DFT results

amorphous InGaZnO4 (cooled at 270 K/ps), In atom (bonded to 4 O; to 5 O without the defect; 2.65 Å from the defect) at an O vacancy (charge +2; the missing O was bonded to 2 In and 1 Ga; nearest metals In at 2.6 Å, In at 2.6 Å, Zn at 2.8 Å, In at 2.9 Å and Ga at 3.1 Å) / r2SCAN meta-GGA (remark: not checked against measurements; a learned potential made the glass; without the cell's charged background, about 0.2 eV higher per unit of positive charge; with the core hole its sign may differ) / initial-state In 1s binding-energy shift (relative to its element's mean in the defect-free film): 0.65 eV / initial-state In 1s binding-energy shift (relative to the same atom without the defect): 0.50 eV